Calculated properties

Compound  Space group  Case  Theory  Remark  Result
Au1 Ca1 N1 Sr1  P2_1/m, no. 11  Ba replacing Ca, 1 in 8  WC  doubtful: it includes the strain energy of another functional's geometry  substitutional energy 1.16 eV
Hg1 P1 Pd5  P4/mmm, no. 123  Zn replacing Hg, 1 in 4  GGA-PBEsol  -  D(E) averaged from about 0.4 eV below to about 0.4 eV above EF 0.428 states/eV per atom
BaPtIn3  I4mm  (100) surface, 9.5 Å film  GGA-PBEsol  -  E_vac − EF 3.66 eV
ZrTiMoIr  F-43m  -  HISS  -  D(E) averaged from about 0.4 eV below to about 0.4 eV above EF 0.556 states/eV per atom